The (110) facet of CsFe2Se3 (#63) (14.8 Å film) was studied in r²SCAN, where its density of states within about 0.2 eV of the Fermi energy equals 0.442 states/eV per atom, its DOS spin polarization near E_F equals 89.70 % and its largest single-site spin moment (m_max) equals 2.341 μ_B.